r²SCAN+D3(BJ) gives the Hf_Y defect in CaY2O4 [Cmcm] (1 in every 8 substituted) a ΔE_sub of 1.20 eV.

HSE06 hybrid DFT predicts that Cu substituting for Mg in Mg2CdZn2Te5 [I-4m2] (1 in 10) (remark: doubtful: it includes the strain energy of another functional's geometry) has a ΔE_sub of 2.69 eV.

r²SCAN+rVV10 gives the Mn_Ge defect (site 1 of 2) in Ge [P4_32_12] (1 in every 48 substituted) (remark: doubtful: it includes the strain energy of another functional's geometry) a ΔE_sub of 1.38 eV.

DFT-LDA predicts that the Ge_Si defect (next to 5 Ni and 4 Pt) in PtNi3Si2 [P4mm] (1 in every 8 substituted) (remark: doubtful: it includes the strain energy of another functional's geometry) has a ΔE_sub of 0.95 eV.

DFT (PBEsol) gives the B_C defect in Ti2GaC [R3m] (1 in every 7 substituted) a ΔE_sub of 1.46 eV.

r2SCAN meta-GGA gives the Au_Rh defect in CeRhIn5 [P4/mmm] (1 in every 4 substituted) (remark: doubtful: it includes the strain energy of another functional's geometry) a ΔE_sub of 0.89 eV.

rVV10 predicts that V substituting for Hf in HfAt4 [P-1] (1 in 6) has a ΔE_sub of 2.29 eV.

DFT (PBEsol) predicts that the Bi_Te defect in Pb4S2SeTe [P-1] (1 in every 4 substituted) has a ΔE_sub of 1.61 eV.

vdW-DF-cx predicts that the Co_V defect in L12 VRh3 (1 in every 8 substituted) (remark: doubtful: it includes the strain energy of another functional's geometry) has a ΔE_sub of 1.94 eV.

MS0 gives the Ga_Si defect in V6RhSi [Pm-3] (1 in every 4 substituted) (remark: doubtful: it includes the strain energy of another functional's geometry) a ΔE_sub of 0.31 eV.

optPBE-vdW gives the Li_Al defect (next to 1 C and 3 N) in Al8C3N4 [R-3m] (1 in every 24 substituted) (remark: doubtful: it includes the strain energy of another functional's geometry) a ΔE_sub of 2.73 eV.

N12 predicts that the Ni_Ge defect in scheelite ZrGeO4 (1 in every 4 substituted) (remark: doubtful) has a ΔE_sub of 5.57 eV.

r2SCAN meta-GGA predicts that the F_O defect (site 8 of 8) in HfNbTi2O8 [Pmm2] (1 in every 16 substituted) (remark: doubtful) has a ΔE_sub of 0.07 eV.

r²SCAN+SOC gives the Nb_V defect in Ti2V2GeSi [P4mm] (1 in every 8 substituted) a ΔE_sub of 0.36 eV.

MS-PBEl predicts that the C_P defect in NiAs-type AlP (1 in every 18 substituted) has a ΔE_sub of 2.24 eV.

r²SCAN+D3(BJ) predicts that the Sr_Ba defect in BaCa2LaAg4 [R-3m] (1 in every 4 substituted) has a ΔE_sub of -0.15 eV.

r²SCAN+D3(BJ)-ATM predicts that Zn substituting for Al (site 3 of 4) in GaAl4P2As3 [Cm] (1 in 12) has a ΔE_sub of 1.53 eV.

r²SCAN+rVV10 gives the Ag_Ni defect in VNi [P4/nmm] (1 in every 16 substituted) a ΔE_sub of 1.65 eV.

PET-OMAD-S (machine-learned potential) gives the Ge_Si defect in ZrCo3Si2 [P6/mmm] (1 in every 12 substituted) a ΔE_sub of 0.95 eV.

PET-OMat-S (machine-learned potential) gives the Ni_Rh defect in Rh (1 in every 27 substituted) a ΔE_sub of 0.22 eV.

SevenNet-0 (machine-learned potential) predicts that the Tl_In defect (site 1 of 4) in In4GaAlSb6 [C2] (1 in every 12 substituted) has a ΔE_sub of -0.09 eV.

r²SCAN+D4 gives the I_Te defect in MgZn3Se3Te [P3m1] (1 in every 4 substituted) (remark: doubtful: it includes the strain energy of another functional's geometry) a ΔE_sub of 1.29 eV.

DFT (PBEsol) gives Re substituting for W (site 1 of 3) in W3Rh5 [Amm2] (1 in 12) a ΔE_sub of 0.29 eV.

DFT (PBEsol) predicts that the Ni_Zn defect in LaPt2Zn3 [P6/mmm] (1 in every 18 substituted) (remark: doubtful) has a ΔE_sub of 0.25 eV.

HSE06 hybrid DFT gives the Ca_Ba defect in Ba2AuSb [P4/mmm] (1 in every 16 substituted) a ΔE_sub of 0.40 eV.

BEEF-vdW gives Mn substituting for Ge in Cr3Ge [Pm-3n] (1 in 8) a ΔE_sub of 0.85 eV.

HSE06 hybrid DFT gives the Nb_Ti defect in TiCu2 [P6/mmm] (1 in every 9 substituted) a ΔE_sub of -0.03 eV.

HSE06 hybrid DFT gives Ni substituting for Al in Ti3AlC2 [P63/mmc] (1 in 8) a ΔE_sub of 1.68 eV.

HSE06 hybrid DFT gives Ta substituting for Ti (12-fold site) in Ti6Ga2C [P4/mmm] (1 in 24) (remark: doubtful: it includes the strain energy of another functional's geometry) a ΔE_sub of 0.18 eV.

r2SCAN meta-GGA gives the Ni_Pd defect in BaPd2Al3 [P6/mmm] (1 in every 12 substituted) a ΔE_sub of 1.04 eV.

SevenNet-0 (machine-learned potential) gives the Pb_Pt defect in PtTe2 [P-3m1] (1 in every 9 substituted) a ΔE_sub of 0.85 eV.

DFT (PBEsol) predicts that the As_Te defect (site 4 of 8) in ordered Hg0.875Zn0.125Te [Pm] (1 in every 16 substituted) has a ΔE_sub of 0.81 eV.